Relaxed structures from a DFT study of Si on Hf's site near the interface of Hf0.5Zr0.5O2/SiO2 on Si(001)

They can include metastable forms and reference structures, such as a clean host or a free molecule. Learned potentials proposed many of the starting structures, and made any amorphous part.

A periodic cell (H4Hf16O130Si123Zr16, charge -1, net moment 1 μB), relaxed in r2SCAN:
289
Lattice="10.8885 0 0 0 10.8885 0 1.0861 -0.355 38.0228" pbc="T T T"
O 2.848 2.742 0.171
O 8.306 8.117 0.234
Si 4.027 3.869 0.3
Si 9.452 9.271 0.287
Si 1.589 1.735 0.418
Si 2.004 7.056 0.39
Si 4.104 9.4 0.439
Si 7.193 6.965 0.507
Si 7.501 1.796 0.587
Si 9.172 3.577 0.616
Si 2.821 0.061 1.629
Si 0.234 8.146 1.557
Si 8.474 0.021 1.738
Si 5.665 2.786 1.666
Si 3.019 5.468 1.739
Si 8.3 5.382 1.813
Si 5.626 8.192 1.757
Si 0.093 2.76 1.859
Si 4.261 1.384 2.992
Si 9.775 6.794 3.012
Si 1.522 9.533 3.008
Si 1.547 4.157 3.08
Si 4.332 6.807 3.146
Si 7.022 9.572 3.063
Si 9.775 1.298 3.21
Si 6.917 4.103 3.175
Si 5.614 0.025 4.399
Si 2.913 2.74 4.39
Si 2.899 8.191 4.399
Si 8.391 8.164 4.384
Si 8.336 2.704 4.457
Si 0.2 5.486 4.455
Si 5.632 5.466 4.548
Si 0.246 10.835 4.504
Si 1.59 1.371 5.803
Si 6.965 1.359 5.799
Si 4.234 4.082 5.816
Si 9.717 4.09 5.793
Si 1.553 6.845 5.795
Si 7.042 6.835 5.82
Si 4.268 9.541 5.78
Si 9.723 9.498 5.807
Si 8.347 -0.008 7.128
Si 11.083 2.723 7.149
Si 2.893 5.472 7.149
Si 2.93 0.013 7.174
Si 5.614 2.726 7.152
Si 8.371 5.446 7.18
Si 5.642 8.186 7.153
Si 11.076 8.156 7.176
Si 4.29 1.374 8.538
Si 9.692 1.359 8.497
Si 1.542 4.114 8.503
Si 6.973 4.079 8.514
Si 4.276 6.804 8.514
Si 9.724 6.806 8.55
Si 1.547 9.525 8.517
Si 7.013 9.538 8.516
Si 11.029 -0.028 9.848
Si 5.679 0.019 9.872
Si 8.316 2.705 9.873
Si 2.929 2.782 9.85
Si 5.624 5.436 9.888
Si 11.071 5.436 9.894
Si 2.926 8.174 9.874
Si 8.342 8.162 9.898
Si 1.524 1.388 11.087
Si 9.647 4.091 11.213
Si 1.556 6.806 11.229
Si 4.346 9.53 11.199
Si 6.99 1.355 11.308
Si 4.293 4.088 11.299
Si 6.974 6.793 11.255
Si 9.672 9.529 11.285
Si 2.969 0.104 12.377
Si 11.006 2.659 12.448
Si 8.315 5.441 12.637
Si 2.924 5.488 12.619
Si 5.66 8.166 12.642
Si 11.075 8.156 12.586
Si 8.287 -0.045 12.712
Si 5.65 2.718 12.704
Si 1.472 4.029 13.734
Si 1.665 9.613 13.669
Si 9.721 1.337 13.946
Si 4.231 1.308 13.969
Si 9.71 6.816 13.984
Si 4.237 6.877 14.039
Si 6.997 4.078 14.109
Si 6.963 9.477 14.175
Si 0.518 0.169 15.069
Si 2.556 2.508 15.103
Si 10.898 5.167 15.127
Si 3.237 8.727 15.149
Si 8.694 2.919 15.335
Si 5.825 5.745 15.348
Si 5.037 10.372 15.252
Si 8.206 7.862 15.501
O 1.51 1.352 15.63
O 9.815 4.063 15.737
O 7.027 6.769 15.752
H 0.808 5.793 16.2
O 11.047 10.092 16.344
O 2.971 3.405 16.392
O 2.373 8.515 16.551
H 5.298 -0.109 16.662
O 8.212 2.158 16.706
O 5.123 5.41 16.772
O 8.813 8.118 17.009
Si 1.175 9.29 17.346
Si 2.563 3.463 17.967
O 6.497 3.565 17.953
O 9.949 5.955 18.045
O 1.068 4.108 18.129
Si 7.889 2.764 18.197
Si 5.337 4.671 18.193
Si 9.723 7.545 18.243
O 11.179 8.24 18.174
O 1.862 10.34 18.325
O 2.575 1.948 18.473
O 9.268 3.53 18.599
O 3.838 4.219 18.648
Si 10.507 4.588 18.743
Si 1.94 0.729 19.291
O 7.5 1.706 19.338
O 5.972 5.612 19.342
O 9.046 7.872 19.692
O 11.338 1.223 19.771
O 6.653 10.243 20.118
O 10.769 4.875 20.297
O 2.832 0.331 20.549
Si 7.511 0.655 20.57
O 9.093 0.336 20.796
Si 6.444 5.25 20.871
Si 10.467 1.099 21.12
O 7.902 4.594 21.088
Si 9.258 8.119 21.298
Hf 5.986 8.817 21.323
O 5.363 4.209 21.474
O 6.46 6.733 21.535
O 3.06 2.976 21.55
O 4.149 8.136 21.649
O 10.422 9.11 21.673
O 3.204 5.667 21.811
O 10.149 2.489 21.939
Zr 9.76 4.571 21.933
O 6.993 1.239 22.011
Si 3.881 4.222 22.102
O 9.42 6.716 22.132
O 7.893 8.658 22.068
O 1.608 7.71 22.246
O 11.435 0.447 22.289
Hf 2.749 1.118 22.351
Si 3.091 7.174 22.399
O 5.584 10.17 22.677
Zr 0.815 9.281 23.196
Si 6.096 0.848 23.341
O 4.488 1.349 23.307
O 11.301 4.869 23.338
O 2.71 10.04 23.315
Zr 7.585 6.863 23.417
O 1.708 2.237 23.66
O 3.848 4.215 23.805
O 6.404 5.223 23.767
O 8.821 5.117 23.933
Hf 10.634 1.721 24.059
O 3.44 7.171 24.061
O 5.921 7.828 24.248
O 6.333 2.261 24.302
O 8.842 2.368 24.355
Zr 4.454 9.506 24.396
Hf 1.869 4.074 24.538
O 6.273 -0.093 24.825
O 10.84 -0.129 24.798
Zr 10.415 6.196 24.812
O 11.562 7.957 24.788
Zr 7.532 3.757 24.917
O 8.822 7.638 24.853
Hf 5.059 6.013 25.027
O 3.649 0.289 25.417
Zr 4.479 2.266 25.399
O 11.184 3.095 25.505
O 1.317 5.631 25.709
O 5.569 4.072 25.968
O 2.797 3.091 26.095
Hf 2.179 7.428 26.205
O 3.769 8.743 26.242
O 6.763 6.293 26.289
O 3.751 6.024 26.57
O 9.706 5.972 26.648
O 8.707 9.795 26.587
Hf 8.356 7.665 26.846
Hf 10.633 10.461 26.836
O 7.9 3.608 26.942
Zr 6.774 10.636 26.862
O 1.307 9.128 27.068
O 1.67 0.762 27.178
O 5.034 1.315 27.199
O 10.066 1.467 27.187
Zr 3.368 10.501 27.297
Hf 1.033 2.639 27.362
O 6.669 8.704 27.572
Zr 6.53 4.94 27.84
O 9.964 7.872 28.13
O 1.945 6.922 28.229
O 7.334 1.06 28.339
O 10.385 3.919 28.326
Hf 8.894 2.497 28.415
O 2.262 3.758 28.529
O 4.906 3.838 28.552
Zr 3.371 5.475 28.596
O 7.992 6.175 28.628
Hf 9.917 5.836 28.851
O 5.197 6.445 28.897
O 4.996 10.208 28.973
O 10.525 10.336 28.964
Zr 5.635 2.077 29.093
Zr 11.627 8.519 29.142
O 2.481 9.764 29.225
O 7.299 3.488 29.442
Hf 5.8 8.278 29.356
O 0.923 1.874 29.547
O 3.846 1.475 29.91
O 11.017 6.885 30.265
O 9.219 1.889 30.36
Hf 2.402 2.914 30.373
O 7.391 8.312 30.434
O 2.998 5.069 30.529
Hf 3.629 10.374 30.592
Zr 10.828 0.479 30.68
O 9.534 4.667 30.86
O 4.593 8.618 31.013
O 11.564 9.356 31.086
O 5.83 2.563 31.308
Zr 7.902 3.249 31.46
O 2.059 0.855 31.668
O 1.062 3.694 31.753
Si 7.673 8.462 32.009
Si 10.577 4.49 32.068
O 7.093 4.979 32.166
O 3.483 3.318 32.253
O 2.413 7.232 32.311
Hf 11.086 7.829 32.274
O 9.106 7.863 32.35
O 7.438 10.015 32.39
O 9.86 0.21 32.458
Si 4.873 2.597 32.62
Zr 2.522 5.187 32.563
O 7.735 1.755 32.773
O 11.22 5.79 32.775
O 6.481 7.634 32.844
O 3.218 9.835 32.791
Si 8.368 0.301 33.043
O 4.35 1.091 33.01
Hf 4.073 7.964 33.024
Si 2.815 0.484 33.081
O 4.742 5.959 33.058
O 9.778 3.568 33.18
Si 6.391 5.978 33.181
O 5.465 3.333 33.959
O 11.192 8.721 34.054
O 1.967 0.811 34.385
O 2.454 5.234 34.542
O 7.196 5.877 34.604
O 8.2 0.073 34.663
Si 9.987 3.435 34.827
O 3.436 7.657 34.908
O 11.516 2.891 35.186
O 8.805 2.503 35.389
O 3.494 2.573 35.446
O 9.633 4.908 35.39
O 9.278 7.466 35.384
Si 1.971 1.971 35.525
Si 5.117 2.834 35.48
Si 2.472 6.497 35.543
Si 10.768 8.15 35.484
Si 8.491 6.064 35.572
Si 7.798 1.256 35.677
O 6.192 1.607 35.675
O 11.856 7.019 35.88
O 5.432 3.847 36.729
O 10.799 9.245 36.723
O 1.879 1.267 36.991
O 2.907 5.913 37.006
O 7.864 5.994 37.077
O 8.149 0.777 37.176
H 10.748 3.652 37.316
H 5.842 9.614 37.253
O 4.098 7.918 37.999

A periodic cell (H4Hf16O130Si123Zr16, charge -2), relaxed in r2SCAN:
289
Lattice="10.8885 0 0 0 10.8885 0 1.0861 -0.355 38.0228" pbc="T T T"
O 2.847 2.74 0.16
O 8.307 8.111 0.223
Si 4.025 3.866 0.315
Si 9.451 9.268 0.303
Si 1.592 1.732 0.43
Si 2.006 7.058 0.406
Si 7.194 6.964 0.522
Si 4.107 9.397 0.459
Si 7.5 1.794 0.608
Si 9.169 3.571 0.636
Si 2.821 0.059 1.642
Si 0.234 8.145 1.57
Si 5.662 2.785 1.681
Si 8.473 0.017 1.752
Si 8.298 5.381 1.826
Si 3.018 5.466 1.752
Si 5.629 8.189 1.773
Si 0.095 2.755 1.871
Si 4.26 1.384 3.008
Si 9.774 6.792 3.026
Si 1.52 9.533 3.022
Si 1.547 4.154 3.095
Si 7.023 9.568 3.082
Si 9.776 1.294 3.224
Si 6.913 4.104 3.189
Si 4.331 6.805 3.161
Si 5.614 0.024 4.408
Si 2.912 2.739 4.401
Si 2.897 8.191 4.405
Si 8.393 8.161 4.395
Si 8.334 2.702 4.459
Si 0.199 5.484 4.465
Si 0.248 10.832 4.514
Si 5.629 5.466 4.56
Si 1.591 1.369 5.813
Si 6.966 1.359 5.805
Si 4.233 4.079 5.826
Si 9.713 4.086 5.799
Si 1.554 6.845 5.802
Si 7.043 6.833 5.83
Si 4.266 9.539 5.787
Si 9.725 9.495 5.817
Si 8.348 -0.009 7.124
Si 11.081 2.721 7.146
Si 2.892 5.471 7.147
Si 2.931 0.011 7.175
Si 5.615 2.722 7.151
Si 8.372 5.442 7.179
Si 5.641 8.185 7.152
Si 11.078 8.153 7.177
Si 4.29 1.373 8.538
Si 9.691 1.359 8.494
Si 1.54 4.114 8.5
Si 6.973 4.076 8.513
Si 4.274 6.804 8.511
Si 9.723 6.804 8.548
Si 1.549 9.522 8.518
Si 7.014 9.537 8.512
Si 11.028 -0.028 9.836
Si 2.928 2.782 9.837
Si 5.68 0.016 9.862
Si 8.316 2.704 9.862
Si 5.623 5.434 9.876
Si 11.07 5.434 9.885
Si 2.929 8.172 9.865
Si 8.342 8.162 9.885
Si 1.524 1.388 11.073
Si 9.647 4.091 11.203
Si 1.557 6.805 11.219
Si 6.976 6.791 11.242
Si 4.35 9.524 11.191
Si 6.991 1.354 11.296
Si 4.292 4.086 11.286
Si 9.671 9.529 11.272
Si 2.97 0.102 12.354
Si 11.006 2.657 12.428
Si 8.315 5.44 12.617
Si 2.925 5.486 12.603
Si 5.662 8.161 12.625
Si 11.074 8.156 12.568
Si 8.288 -0.047 12.695
Si 5.649 2.718 12.684
Si 1.472 4.026 13.719
Si 1.665 9.614 13.651
Si 4.228 1.308 13.946
Si 9.721 1.338 13.928
Si 9.708 6.816 13.966
Si 4.237 6.878 14.025
Si 6.996 4.078 14.09
Si 6.965 9.473 14.157
Si 0.518 0.17 15.048
Si 2.556 2.504 15.083
Si 10.895 5.164 15.103
Si 3.238 8.732 15.127
Si 5.037 10.372 15.224
Si 8.694 2.922 15.312
Si 5.827 5.744 15.33
Si 8.205 7.859 15.482
O 1.511 1.351 15.622
O 9.813 4.064 15.73
O 7.028 6.766 15.75
H 0.8 5.791 16.182
O 11.047 10.099 16.333
O 2.978 3.389 16.384
O 2.38 8.527 16.541
H 5.296 -0.109 16.636
O 8.211 2.164 16.692
O 5.131 5.403 16.762
O 8.812 8.114 16.999
Si 1.176 9.295 17.327
Si 2.568 3.457 17.952
O 6.5 3.562 17.965
O 9.953 5.955 18.047
O 1.073 4.105 18.12
Si 7.895 2.76 18.181
Si 5.339 4.67 18.182
Si 9.727 7.547 18.228
O 11.182 8.242 18.16
O 1.851 10.34 18.326
O 2.574 1.949 18.483
O 9.272 3.526 18.595
O 3.839 4.216 18.64
Si 10.512 4.583 18.729
Si 1.934 0.727 19.29
O 7.517 1.695 19.324
O 5.967 5.612 19.34
O 9.057 7.874 19.686
O 11.334 1.226 19.779
O 6.652 10.242 20.119
O 10.775 4.861 20.289
O 2.821 0.325 20.553
Si 7.512 0.655 20.562
O 9.091 0.33 20.808
Si 6.444 5.249 20.864
Si 10.464 1.097 21.126
O 7.904 4.597 21.085
Si 9.266 8.117 21.292
Hf 5.987 8.818 21.324
O 5.369 4.206 21.477
O 6.461 6.73 21.537
O 3.066 2.966 21.554
O 4.152 8.126 21.632
O 10.431 9.105 21.678
O 3.206 5.658 21.809
O 10.142 2.486 21.949
Zr 9.765 4.573 21.921
O 6.988 1.25 21.998
Si 3.885 4.215 22.101
O 9.425 6.713 22.129
O 7.899 8.653 22.062
O 11.431 0.445 22.296
O 1.619 7.706 22.254
Hf 2.745 1.107 22.356
Si 3.102 7.167 22.399
O 5.601 10.168 22.683
Zr 0.829 9.279 23.201
Si 6.099 0.854 23.332
O 4.489 1.34 23.306
O 11.302 4.871 23.336
O 2.713 10.045 23.331
Zr 7.588 6.861 23.412
O 1.704 2.238 23.66
O 3.852 4.205 23.806
O 6.404 5.227 23.77
O 8.822 5.112 23.934
Hf 10.63 1.719 24.061
O 3.45 7.145 24.057
O 6.325 2.276 24.286
O 5.934 7.83 24.261
O 8.836 2.354 24.375
Zr 4.488 9.526 24.431
Hf 1.871 4.073 24.533
O 6.284 -0.074 24.831
O 10.839 -0.129 24.805
Zr 10.416 6.191 24.812
O 11.563 7.953 24.794
Zr 7.532 3.756 24.919
O 8.825 7.637 24.853
Hf 5.06 6.015 25.03
O 3.631 0.313 25.427
Zr 4.476 2.262 25.394
O 11.182 3.098 25.504
O 1.314 5.624 25.712
O 5.573 4.078 25.972
O 2.795 3.095 26.097
Hf 2.172 7.424 26.211
O 3.751 8.736 26.244
O 6.765 6.298 26.297
O 3.75 6.025 26.576
O 8.7 9.808 26.59
O 9.705 5.975 26.651
Hf 8.355 7.666 26.842
Hf 10.634 10.469 26.841
Zr 6.776 -0.25 26.873
O 7.9 3.606 26.947
O 1.306 9.131 27.076
O 1.653 0.764 27.18
O 5.057 1.313 27.194
O 10.063 1.473 27.19
Zr 3.352 10.492 27.296
Hf 1.032 2.645 27.36
O 6.66 8.708 27.564
Zr 6.53 4.939 27.84
O 9.96 7.878 28.13
O 1.94 6.922 28.236
O 10.387 3.925 28.329
O 7.346 1.053 28.352
Hf 8.897 2.502 28.422
O 2.263 3.757 28.532
O 4.905 3.841 28.552
Zr 3.37 5.475 28.599
O 7.99 6.18 28.632
Hf 9.914 5.84 28.853
O 5.195 6.446 28.903
O 4.986 10.2 28.95
O 10.518 10.34 28.97
Zr 5.637 2.078 29.087
Zr 11.62 8.523 29.15
O 2.466 9.778 29.24
O 7.299 3.49 29.444
Hf 5.798 8.278 29.354
O 0.922 1.877 29.552
O 3.852 1.477 29.909
O 11.011 6.889 30.267
O 9.222 1.895 30.367
Hf 2.403 2.915 30.377
O 7.388 8.323 30.433
O 2.998 5.069 30.532
Hf 3.63 10.38 30.594
Zr 10.826 0.483 30.686
O 9.532 4.669 30.863
O 4.595 8.624 31.009
O 11.551 9.358 31.093
O 5.826 2.574 31.311
Zr 7.897 3.252 31.466
O 2.061 0.859 31.669
O 1.06 3.695 31.754
Si 7.671 8.465 32.01
Si 10.574 4.491 32.072
O 7.093 4.985 32.169
O 3.48 3.319 32.259
O 2.412 7.234 32.312
Hf 11.083 7.832 32.287
O 9.102 7.861 32.348
O 7.441 10.017 32.394
O 9.859 0.218 32.464
Si 4.873 2.602 32.627
Zr 2.519 5.188 32.571
O 7.73 1.755 32.772
O 11.22 5.791 32.776
O 6.479 7.638 32.844
O 3.218 9.838 32.787
O 4.352 1.092 33.005
Hf 4.07 7.966 33.028
Si 8.367 0.305 33.052
Si 2.817 0.488 33.084
O 4.743 5.963 33.059
O 9.777 3.57 33.184
Si 6.391 5.981 33.188
O 5.464 3.337 33.965
O 11.182 8.728 34.06
O 1.969 0.813 34.387
O 2.459 5.242 34.545
O 7.195 5.883 34.609
O 8.197 0.078 34.669
Si 9.987 3.436 34.835
O 3.434 7.662 34.906
O 11.517 2.891 35.184
O 8.802 2.503 35.386
O 3.493 2.575 35.44
O 9.63 4.911 35.39
O 9.275 7.468 35.382
Si 1.972 1.97 35.535
Si 5.116 2.838 35.491
Si 10.763 8.155 35.495
Si 8.489 6.067 35.584
Si 2.472 6.502 35.553
Si 7.797 1.258 35.692
O 6.19 1.608 35.674
O 11.853 7.019 35.868
O 5.432 3.848 36.736
O 10.801 9.244 36.732
O 1.883 1.264 36.995
O 2.905 5.923 37.012
O 7.862 5.995 37.084
O 8.149 0.783 37.186
H 10.734 3.639 37.327
H 5.845 9.612 37.271
O 4.103 7.916 38.002

A periodic cell (H4Hf16O130Si123Zr16), relaxed in r2SCAN:
289
Lattice="10.8885 0 0 0 10.8885 0 1.0861 -0.355 38.0228" pbc="T T T"
O 2.862 2.743 0.145
O 8.326 8.113 0.187
Si 4.045 3.865 0.28
Si 9.466 9.274 0.262
Si 1.607 1.738 0.421
Si 2.025 7.071 0.388
Si 4.124 9.411 0.429
Si 7.203 6.973 0.475
Si 7.518 1.794 0.575
Si 9.189 3.577 0.604
Si 0.249 8.157 1.543
Si 2.841 0.066 1.624
Si 8.495 0.021 1.723
Si 5.682 2.787 1.652
Si 3.043 5.472 1.721
Si 5.647 8.199 1.74
Si 8.313 5.389 1.785
Si 0.111 2.769 1.853
Si 4.281 1.39 2.985
Si 9.789 6.799 2.993
Si 1.539 9.539 3
Si 1.569 4.166 3.069
Si 4.355 6.811 3.13
Si 7.043 9.575 3.051
Si 9.794 1.3 3.198
Si 6.936 4.11 3.156
Si 5.637 0.031 4.388
Si 2.934 2.748 4.382
Si 8.356 2.711 4.443
Si 0.219 5.496 4.44
Si 2.92 8.195 4.386
Si 8.412 8.17 4.373
Si 5.655 5.472 4.535
Si 0.267 10.842 4.497
Si 1.613 1.379 5.794
Si 6.987 1.367 5.788
Si 4.257 4.09 5.806
Si 9.739 4.097 5.779
Si 7.064 6.841 5.809
Si 1.574 6.852 5.783
Si 4.29 9.547 5.768
Si 9.743 9.504 5.798
Si 8.369 0.001 7.119
Si 0.217 2.732 7.139
Si 5.638 2.734 7.144
Si 2.915 5.48 7.139
Si 5.666 8.194 7.143
Si 2.954 0.021 7.165
Si 8.396 5.453 7.17
Si 0.211 8.165 7.167
Si 4.314 1.383 8.53
Si 9.717 1.367 8.488
Si 1.565 4.122 8.496
Si 7 4.086 8.506
Si 4.298 6.813 8.503
Si 9.749 6.813 8.542
Si 1.571 9.534 8.508
Si 7.035 9.547 8.508
Si 11.055 -0.016 9.842
Si 2.953 2.789 9.845
Si 5.703 0.031 9.867
Si 8.344 2.714 9.867
Si 5.649 5.445 9.877
Si 11.096 5.445 9.89
Si 2.951 8.183 9.866
Si 8.369 8.174 9.889
Si 1.55 1.397 11.086
Si 9.678 4.096 11.211
Si 1.582 6.817 11.224
Si 7 6.804 11.243
Si 4.367 9.542 11.193
Si 7.019 1.366 11.303
Si 4.32 4.098 11.29
Si 9.699 9.541 11.279
Si 2.989 0.111 12.381
Si 11.038 2.668 12.457
Si 2.953 5.498 12.611
Si 8.341 5.452 12.624
Si 5.687 8.18 12.628
Si 11.102 8.169 12.581
Si 8.318 -0.031 12.711
Si 5.678 2.729 12.697
Si 1.511 4.041 13.741
Si 1.685 9.623 13.683
Si 4.263 1.317 13.963
Si 9.751 1.346 13.959
Si 9.736 6.825 13.971
Si 4.267 6.894 14.025
Si 7.023 4.095 14.1
Si 6.989 9.487 14.164
Si 0.553 0.185 15.092
Si 2.597 2.518 15.107
Si 10.93 5.184 15.119
Si 3.267 8.735 15.149
Si 5.066 10.381 15.247
Si 8.724 2.947 15.328
Si 5.853 5.768 15.334
Si 8.231 7.871 15.482
O 1.549 1.37 15.642
O 9.847 4.085 15.745
O 7.057 6.78 15.774
H 0.837 5.813 16.194
O 3.02 3.378 16.423
O 11.115 10.141 16.404
O 2.414 8.518 16.565
H 5.329 -0.1 16.658
O 8.234 2.209 16.715
O 5.122 5.433 16.752
O 8.862 8.145 16.986
Si 1.241 9.308 17.374
Si 2.605 3.461 17.987
O 6.554 3.662 17.983
O 9.998 5.985 18.036
Si 7.928 2.828 18.193
O 1.113 4.118 18.153
Si 5.352 4.727 18.179
Si 9.763 7.576 18.219
O 11.217 8.278 18.208
O 1.982 10.313 18.38
O 2.613 1.966 18.561
O 9.315 3.563 18.63
O 3.874 4.235 18.666
Si 10.554 4.625 18.738
Si 1.992 0.712 19.334
O 7.521 1.773 19.337
O 5.944 5.708 19.329
O 9.05 7.886 19.668
O 11.349 1.143 19.751
O 6.619 10.35 20.188
O 10.803 4.937 20.297
O 2.861 0.356 20.637
Si 7.492 0.776 20.599
Si 6.446 5.355 20.838
O 9.058 0.405 20.869
Si 10.486 1.105 21.102
O 7.915 4.734 21.066
Si 9.288 8.147 21.259
Hf 6.049 8.931 21.401
O 5.421 4.286 21.491
O 6.398 6.828 21.541
O 10.447 9.155 21.605
O 3.161 3.013 21.666
O 3.29 5.749 21.821
O 10.214 2.529 21.88
Zr 9.77 4.588 21.898
O 6.898 1.392 21.99
O 4.208 8.318 22.042
Si 3.963 4.296 22.149
O 9.448 6.772 22.136
O 7.932 8.698 22.058
O 1.663 7.81 22.208
O 11.445 0.474 22.29
Hf 2.839 1.152 22.437
Si 3.093 7.21 22.47
O 5.713 10.205 22.882
Zr 0.765 9.331 23.181
O 11.302 4.911 23.299
Si 6.282 0.91 23.448
Zr 7.617 6.872 23.392
O 2.651 10.144 23.519
O 4.516 1.263 23.577
O 1.7 2.225 23.668
O 6.42 5.261 23.812
O 3.886 4.308 23.851
O 8.83 5.182 23.892
Hf 10.612 1.745 24.009
O 3.389 7.164 24.14
O 8.873 2.558 24.206
O 5.908 7.819 24.327
Zr 4.386 9.271 24.25
O 6.332 2.363 24.384
O 7.311 0.147 24.538
Hf 1.849 4.09 24.48
O 10.778 -0.122 24.741
O 11.532 7.945 24.703
Zr 10.403 6.217 24.802
Zr 7.583 3.844 24.936
O 8.757 7.61 24.891
Hf 5.073 6.021 25.099
Zr 4.541 2.436 25.501
O 11.176 3.098 25.476
O 5.021 -0.187 25.735
O 1.306 5.615 25.674
O 2.758 3.143 26.042
O 5.538 4.099 26.05
Hf 2.118 7.403 26.209
O 3.536 8.88 26.157
O 6.757 6.259 26.369
Zr 7.022 10.596 26.456
O 3.751 6.099 26.605
O 8.839 9.658 26.588
O 9.751 6 26.672
Hf 10.681 10.446 26.771
O 1.78 0.695 26.93
O 7.936 3.702 26.932
Hf 8.356 7.591 26.919
O 1.046 8.936 27.045
O 10.107 1.45 27.145
Hf 1.057 2.626 27.328
Zr 3.48 10.582 27.334
O 4.493 1.565 27.356
O 6.632 8.771 27.453
O 7.19 1.137 27.901
Zr 6.527 4.937 27.964
O 1.897 6.872 28.223
Hf 8.871 2.471 28.319
O 10.391 3.857 28.291
O 9.835 7.789 28.331
O 2.258 3.774 28.495
Zr 3.374 5.499 28.633
O 4.9 3.859 28.693
O 8.002 6.076 28.716
Hf 9.944 5.772 28.93
O 5.201 6.516 28.891
O 10.551 10.315 28.923
O 2.53 9.698 29.011
O 4.966 10.344 28.994
Zr 5.559 2.001 29.091
Zr 11.598 8.464 29.11
Hf 5.772 8.396 29.279
O 0.995 1.807 29.449
O 7.283 3.37 29.408
O 3.799 1.447 30.015
O 9.212 1.817 30.247
O 11.095 6.822 30.29
O 7.365 8.404 30.337
Hf 2.399 2.932 30.353
O 2.96 5.088 30.524
Zr 10.834 0.464 30.625
Hf 3.458 10.334 30.58
O 9.552 4.625 30.846
O 4.547 8.66 30.954
O 11.747 9.347 31.023
O 5.84 2.479 31.295
Zr 7.901 3.193 31.431
O 1.995 0.848 31.686
O 1.06 3.674 31.736
Si 7.694 8.457 31.919
Si 10.585 4.481 32.077
O 7.08 4.917 32.11
O 3.508 3.327 32.202
Hf 11.144 7.828 32.247
O 9.152 7.881 32.188
O 2.436 7.214 32.309
O 9.867 0.129 32.38
O 7.439 9.981 32.391
Si 4.866 2.559 32.601
Zr 2.54 5.172 32.584
O 7.793 1.714 32.729
O 6.517 7.588 32.724
O 11.228 5.786 32.776
O 3.179 9.817 32.776
Si 8.397 0.251 33.024
O 4.304 1.08 33.016
O 4.758 5.953 33.028
Hf 4.094 7.962 33.003
Si 2.778 0.466 33.09
Si 6.41 5.949 33.123
O 9.784 3.558 33.174
O 5.471 3.3 33.928
O 11.185 8.73 34.012
O 1.943 0.785 34.401
O 2.48 5.237 34.544
O 7.228 5.872 34.535
O 8.246 0.062 34.644
Si 9.997 3.429 34.829
O 3.466 7.657 34.876
O 11.529 2.89 35.171
O 9.29 7.465 35.325
O 8.808 2.496 35.367
O 3.501 2.552 35.417
O 9.642 4.906 35.376
Si 1.975 1.959 35.531
Si 5.129 2.805 35.459
Si 8.501 6.067 35.54
Si 2.494 6.512 35.537
Si 10.773 8.16 35.454
O 6.208 1.576 35.634
Si 7.817 1.239 35.664
O 11.874 7.035 35.827
O 5.452 3.822 36.697
O 10.807 9.249 36.69
O 1.886 1.266 36.995
O 2.918 5.936 36.996
O 7.859 6.017 37.035
O 8.165 0.769 37.161
H 5.859 9.627 37.241
H 10.765 3.641 37.298
O 4.118 7.93 37.979
